Simulation summary

Formula  Symmetry  Case  Theory  Remark  DOS within ~0.4 eV of EF [states/eV per atom]
TaNbN2  P-6, no. 174  -1.5% biaxial strain in the (0001) plane, other dimensions held  LAK  doubtful  0.102